First-principles data

- monoclinic Ba4Ge2Se4TeS3 (space group Pm, #6): DFT (r2SCAN) (remark: doubtful: the cell and its end members may not have kept one structure) ΔE_mix vs. P21/m Ba2GeSe2Te2 and P21/m Ba2GeSe2S2 7.769 meV/atom
- orthorhombic Co2PtNi (space group Cmmm, #65): DFT (PBEsol) electronic density of states near the Fermi level (within about 0.4 eV) 1.197 states/eV per atom, spin polarization around the Fermi energy -63.68 %, maximum site-projected spin moment 1.689 μB
- trigonal LiGaS2(10-10) (space group P-3m1, #164), 9.2 Å thick film: PBE+D3(BJ) (remark: doubtful: it includes the strain energy of another functional's geometry) surface energy γ 0.81 J m⁻²
- monoclinic GaAlSb2(010) (space group Cm, #8), 8.8 Å thick film: HSE06@PBE VBM depth below vacuum 4.99 eV